formula & symmetry & case & functional & V/N [A^3/atom] \\
\hline
Ti-Ta-Mo compound Ti2TaMo3 & #65 & - & TM & 16.0 \\
Ag2ZnSiS4 & #7 & under uniaxial strain of -2% in the [001] direction & DFT (PBEsol) & 20.1 \\